* β-ZrF4(100), reaction Zr* + 4 F* + 3 CF3COOH(g) → Zr vacancy + ZrF(CF3COO)3(g) + 3 HF(g) at a top Zr atom (originally bonded to 6 F), 1.54 nm² cell: ωB97M-V//r²SCAN+rVV10 (remark: r2SCAN+rVV10 missed its lab check on which materials etch) overall reaction energy per atom removed 4.01 eV
* amorphous In-Ga oxide (In:Ga = 1:2), Ga atom (bonded to 4 O at 1.80 to 1.86 Å), defect-free, quenched sample 2: r2SCAN (remark: such values missed their lab check; a learned potential made the glass) quadrupole coupling C_Q of ⁷¹Ga 17.7 MHz, field-gradient asymmetry η 0.42
* gas-phase formation of Hf(CH3)I3 and Al(CH3)2I from HfI4 and Al(CH3)3 via ligand exchange: ωB97M-V//ωB97X-D3(BJ) Eckart tunneling factor at the highest transition state (100 °C) 1, Eckart tunneling factor at the highest transition state (200 °C) 1, Eckart tunneling factor at the highest transition state (300 °C) 1, Eckart tunneling factor at the highest transition state (400 °C) 1
* decomposition of chemisorbed or physisorbed CH2CHCH to surface-bound CHCHCH and H on Al/Rh-terminated RhAl(110): rev-vdW-DF2 (remark: not checked against measurements) reaction energy (each species adsorbed separately) 0.03 eV
* [Ce(C2H4O2)(OH)(H2O)7]³⁺ dissolved in water, capped square antiprismatic, singlet, ligand bound by 1 carboxyl O, protonated at carboxyl O; ligand, in any protonation state: acetate: ωB97M-V/SMD//B3LYP-D4 with no outer waters Wiberg bond order from Ce to the ligand's carboxyl O 0.42, Wiberg bond order from Ce to hydroxide 1.38, lowest Wiberg bond order from Ce to water 0.32, highest Wiberg bond order from Ce to water 0.39
* pristine copper (111) substrate, O atom (in NO; bonded to N) of reacted FNO (split into F (on Cu) and NO (on Cu)), coverage 1.14 per nm²: RPBE ΔSCF on r²SCAN+rVV10 geometries (remark: its lab check passed, but had no case like this; other products may be lower) core-level O 1s binding energy (from the Fermi level, calibrated to one measured line) 530.64 eV
* H3PO4-aided reaction of SiH(OH)2-NHSiH3 (SiN cluster model) with liquid water to break the Si-N bond, 3 further explicit waters, etchant at 1 mol/L, associative path: PBE0-D3(BJ)/SMD//B3LYP-D4 (remark: this method missed its lab check) Gibbs energy of the reactant complex relative to the separated reactants (25 °C) 6.5 kJ/mol, Gibbs energy of the first transition state relative to the separated reactants (Si-O forms, 25 °C) 42.9 kJ/mol, Gibbs energy of the first intermediate relative to the separated reactants (adduct, 25 °C) 23.2 kJ/mol, Gibbs energy of the second intermediate relative to the separated reactants (adduct, 25 °C) 11.3 kJ/mol, Gibbs energy of the third transition state relative to the separated reactants (Si-N breaks, 25 °C) 14.8 kJ/mol, Gibbs energy of the product complex relative to the separated reactants (25 °C) -34.9 kJ/mol
* the gas-phase reaction In(iPr)Cl2 → InCl2 + iPr: PBE0-D3(BJ) In-C distance to the leaving ligand in the reactant 2.164 Å, total Wiberg-Mayer bond order to the leaving ligand 0.82, relaxed force constant of the bond that breaks 173 N/m, Bader charge on the leaving ligand in the reactant -0.20 e, electronic dissociation energy to unrelaxed fragments 256 kJ/mol
* amorphous In-Ga-Zn oxide (In:Ga:Zn = 1:3:2), O atom (bonded to 2 Ga and 1 Zn; to 2 Ga and 2 Zn without the defect; 2.68 Å from the defect) at interstitial H (charge -1; as H on metal; nearest metals Ga at 1.6 Å, Zn at 2.0 Å, Ga at 2.6 Å, Ga at 2.9 Å and Ga at 3.0 Å): r2SCAN (remark: not checked against measurements; a learned potential made the glass; usually not the lowest form at this charge; without the cell's charged background, about 0.2 eV higher per unit of positive charge; with the core hole its sign may differ) initial-state O 1s binding-energy shift (relative to its element's mean in the defect-free film) 0.27 eV, initial-state O 1s binding-energy shift (relative to the same atom without the defect) 0.22 eV
* polar orthorhombic (Pca21) HfO2 with Fe on 12.5% of the cation sites and compensating vacancies on 3.12% of the O sites, stress-free, one quasi-random Hf28Fe4O62 cell: r²SCAN+rVV10 density 9.787 g/cm³, effective polar phonon frequency 291 cm-1
* clean (0001) surface of ruthenium, reaction RuO4 → RuO3* + O* at a full inhibitor layer of 1,3-dimethylimidazol-2-ylidene (bound by IMe → C5H7N2* + ½ H2; 3.8 per nm²), 1.57 nm² cell, gas at 10 Pa: transition-state theory on optB88-vdW//r²SCAN+rVV10 (remark: not checked against measurements; from a constrained structure, not a true saddle; its electronic state is in doubt; the adsorbed precursor is ionized, so this holds only at about one per cell; the inhibitors move aside, over an unknown barrier; the top may be a constrained point on the way into the layer; with estimated vibrations) log10 of the rate constant of the reaction from the adsorbed state in s⁻¹ (250 °C) 10.1
* the reaction CH3N(CH2)CH3* → CH3N(CH)CH3* + H* on Rh(111): rev-vdW-DF2 (remark: not checked against measurements) reaction energy (each species adsorbed separately) -0.20 eV
* glassy InGaZnO4, O atom (bonded to 1 In and 3 Zn; 3.11 Å from the defect) at interstitial H (charge -1; as H on metal; nearest metals In at 1.9 Å, Ga at 2.0 Å, Zn at 2.6 Å, Ga at 3.1 Å and Zn at 3.4 Å): LAK on r²SCAN geometries (remark: such values missed their lab check; a learned potential made the glass; usually not the lowest form at this charge) quadrupole coupling C_Q of ¹⁷O 3.01 MHz
* gas-phase reaction SiMe3(CH2tBu) → SiMe3 + CH2tBu: PBE0-D3(BJ) Si-C distance to the leaving ligand in the reactant 1.891 Å, total Wiberg-Mayer bond order to the leaving ligand 0.88, relaxed force constant of the bond that breaks 264 N/m, Bader charge on the leaving ligand in the reactant -0.70 e, electronic dissociation energy to unrelaxed fragments 407 kJ/mol
* dissociation of cyclo[CH(SiI)CHCHCHCH]* into cyclo[CH(Si)CHCHCHCH]* and I* on the Ni-terminated (100) slab of δ-Ni2Si (b < a < c): optB88-vdW//rev-vdW-DF2 (remark: the same calculation in rev-vdW-DF2 missed its lab check) activation barrier from the adsorbed reactant 0.12 eV
* one strontium atom on an unsupported 1H-phase WS2 monolayer with one sulfur vacancy on the upper side: HSE06+rVV10 on r²SCAN+rVV10 geometries (remark: not checked against measurements; assumes that the spin changes freely) barrier to pass through the sheet from where it lands (from above) 10.15 eV, barrier to pass through the sheet from where it lands (from below) 8.52 eV